Computed values

Within r²SCAN, antimony substituting for silicon in LuPd2Si [Pnma, #62] (substituted fraction x = 1/8) is found to have a unit cell dimension a of 7.217 Å, a cell parameter along the b axis of 6.988 Å, a c-axis lattice parameter of 5.480 Å, an average of the 6 shortest interatomic distances from the doping site of 2.655 Å and a relative change in mean atomic volume of 2.359 %.

the HfO2 (100) surface [Pmn2_1, #31] (film 8.5 angstroms in thickness) was studied in HSE12, where its theoretical Eg equals 4.88 eV. In experiments on bulk HfO2 (phase not stated), the band gap is 5.6 eV.

A (10-11) surface slab of Ti4Mo3 (roughly 11 Å in thickness, a {433} face of the cubic parent, outermost titanium substituted with hafnium) was studied in HSE06, where its theoretical Eg equals 0.00 eV.

CuMoO4-III [P-1] was studied in PBEsol+DMFT (remark: not the ground state), where its long-time d-shell moment in the paramagnet (maximum over sites) equals 0.877 μ_B and its instantaneous d-shell moment (maximum over sites) equals 0.966 μ_B.

Within HSE06, Ti4AuZnC2 [P-6m2, #187] is found to have a density of states N(E) averaged over approximately EF ± 0.4 eV of 0.470 states/eV per atom.

Within HSE06, a neutral Sc-on-Sn antisite in Sc6Sn2O [P-3m1] (27-atom cell) is found to have a density of states N(E) averaged over approximately EF ± 0.4 eV of 0.746 states/eV per atom.

A (001) surface slab of ordered Sc0.5Al0.5N (≈8-Å-thick layer, film plane {100} in the underlying cubic frame) was studied in r²SCAN, where its EA equals 1.94 eV.

Within PBEsol, the LiAuH2 (11-20) surface [R-3m, #166] (film 11.0 angstroms in thickness) is found to have a theoretical Eg of 0.57 eV.

A neutral Zn vacancy (site 1 of 4) in CdZn4S2Te3 [Cm] (30-atom cell, from the pure elements) was studied in HSE06 (remark: doubtful: it includes the strain energy of another functional's geometry), where its defect formation energy equals 3.44 eV.

Within MACE-MPA-0 (machine-learned potential), BaRhPd2Ga4 [R-3m, #166] is found to have a ΔHf of -0.62 eV atom⁻¹.

YbAgIn2 [Cmcm, #63] was studied in PBEsol (remark: doubtful: two programs disagree under PBEsol), where its ΔHf equals -0.38 eV atom⁻¹.

The (11-20) surface of Ba4N2HBr [R-3m] (8.0 Å film) was studied in TM, where its theoretical Eg equals 0.91 eV.

Within r²SCAN, bromine substituting for sulfur in ordered CuS0.5Te0.5 [P4mm, #99] (25% Br substitution) is found to have a density of states N(E) averaged over approximately EF ± 0.4 eV of 0.532 states/eV per atom.

Within vdW-DF2, the (110) surface of NiCuAl2 [Fm-3m] (6.2 Å film) (remark: doubtful) is found to have an E_vac − EF of 4.90 eV.

Cd substituting for Cr in CrRh3 [Pm-3m] (1 in 8) was studied in PBEsol+DMFT, where its long-time d-shell moment in the paramagnet (maximum over sites) equals 1.843 μ_B and its instantaneous d-shell moment (maximum over sites) equals 2.706 μ_B.

the Ba2Cu3O5 (100) surface [Cmmm, #65] (film 4.0 angstroms in thickness) was studied in r²SCAN, where its density of states N(E) averaged over approximately EF ± 0.2 eV equals 0.478 states/eV per atom.

Within AM05, VH4O2ICl [Cm, #8] (remark: not the ground state) is found to have a maximum site-projected spin moment of 2.735 μ_B.

Within PBEsol, cadmium substituting for aluminum in U3Fe2NiAl3 [P-62m, #189] (substituted fraction x = 1/9) (remark: doubtful) is found to have a substitution energy E_sub of 1.28 eV.

Ti6Ni7 [R-3m, #166] was studied in LDA (remark: doubtful: it includes the strain energy of another functional's geometry), where its ΔHf equals -0.40 eV atom⁻¹.

Within HSEsol, neutral antisite nickel on the iron sublattice (next to 2 Co, 4 Fe, 5 Ni and 1 Pd) in Fe6Co2PdNi3 [P2/m, #10] (24-site supercell) is found to have a density of states N(E) averaged over approximately EF ± 0.4 eV of 0.377 states/eV per atom, a spin polarisation in the vicinity of the Fermi level of -48.32 %, a cell spin magnetic moment of 46.53 μ_B and a maximum site-projected spin moment of 3.319 μ_B.

Within r²SCAN, the Ni7Cu3 (100) surface [C2/m, #12] (film 12.3 angstroms in thickness) is found to have an E_vac − EF of 4.57 eV.

PtAgCu2 [R-3m] was studied in PBEsol (remark: without LO-TO splitting), where its highest phonon wavenumber at q = 0 (without LO–TO splitting) equals 242 cm-1.

Nb2Rh2AsP [P2_1/m, #11] was studied in PBEsol, where its atomic volume equals 14.5 Å3/atom.

Within r²SCAN, gold substituting for iridium (site 2 of 5) in Hf3VIr12 [P4/mmm, #123] (substituted fraction x = 1/24) is found to have a substitution energy E_sub of 1.30 eV.